Calculated properties

formula  symmetry  system  functional  remark  result
interstitial B at the (101) twin boundary in C54 TiSi2  -  1.24 solute atoms per nm², with a the shortest axis and c the longest  r2SCAN  the solute's site lies off the boundary plane  minimum B-Si internuclear distance 2.00 Å; minimum B-Ti internuclear distance 2.48 Å; B solute Bader net charge -2.36 e; GB expansion along the plane normal, referenced to the clean GB 0.05 Å
titanium monosilicide  Pnma  boron interstitial migration, at the highest saddle for diffusion in three dimensions, B next to 3 Si and 2 Ti  r2SCAN  -  shortest boron-silicon distance 1.94 Å; shortest boron-titanium distance 1.99 Å; distance from B to the nearest ideal Ti lattice site 1.66 Å; jump length of B 2.81 Å